First-principles data

## anti-B-sesquioxide-type Mg3N2 [C2/m]
r2SCAN shifted to the HSE06 gap results
computed onset above band gap: 0.06 eV
onset of direct absorption at 10 per μm: 3.70 eV
direct absorption at 589 nm: 0.00 per μm
efficiency of an ideal solar cell 0.5 μm thick by direct absorption: 8.2 %

## C6H9N15O4 [P-1]
r2SCAN+rVV10 shifted to the HSE06 gap results
computed onset above band gap: 0.96 eV
onset of direct absorption at 10 per μm: 3.35 eV
direct absorption at 589 nm: 0.00 per μm
efficiency of an ideal solar cell 0.5 μm thick by direct absorption: 4.8 %

## Au2SiTe3 [Cc]
r2SCAN+rVV10 shifted to the HSE06 gap results
computed onset above band gap: 0.01 eV
onset of direct absorption at 10 per μm: 1.78 eV
direct absorption at 589 nm: 23 per μm
efficiency of an ideal solar cell 0.5 μm thick by direct absorption: 32.1 %

## C22H13ClN2 [P-1]
r2SCAN+rVV10 shifted to the HSE06 gap results
computed onset above band gap: 0.09 eV
onset of direct absorption at 10 per μm: 3.04 eV
direct absorption at 589 nm: 0.00 per μm
efficiency of an ideal solar cell 0.5 μm thick by direct absorption: 6.3 %

## NaBa2AcTe4 [P2/m]
r2SCAN+rVV10 shifted to the HSE06 gap results
computed onset above band gap: 0.74 eV
onset of direct absorption at 10 per μm: 2.75 eV
direct absorption at 589 nm: 0.11 per μm
efficiency of an ideal solar cell 0.5 μm thick by direct absorption: 9.9 %

## Cs11Tl6Cl29 (cesium thallium chloride) [C2/m]
r2SCAN+rVV10 shifted to the HSE06 gap results
computed onset above band gap: 0.40 eV
onset of direct absorption at 10 per μm: 3.56 eV
direct absorption at 589 nm: 0.00 per μm
efficiency of an ideal solar cell 0.5 μm thick by direct absorption: 6.4 %

## HfTiIr2Sb2 [Pm]
r2SCAN shifted to the HSE06 gap results
computed onset above band gap: 0.62 eV
onset of direct absorption at 10 per μm: 2.63 eV
direct absorption at 589 nm: 0.034 per μm
efficiency of an ideal solar cell 0.5 μm thick by direct absorption: 11.7 %

## Rb3CuGe4 [Pmmn]
r2SCAN shifted to the HSE06 gap results
computed onset above band gap: 0.27 eV
onset of direct absorption at 10 per μm: 1.77 eV
efficiency of an ideal solar cell 0.5 μm thick by direct absorption: 23.3 %